Simulation summary

Formula, Case, Method, Energy of the S = 2 state relative to the S = 1 state [kJ/mol], Energy of the S = 0 state relative to the S = 1 state [kJ/mol]
gaseous Cr(thd)2(bipy), "from the crystal with space group Pbcn, 4 formula units per primitive cell", r2SCAN on an unrelaxed geometry taken from a crystal, 27, 165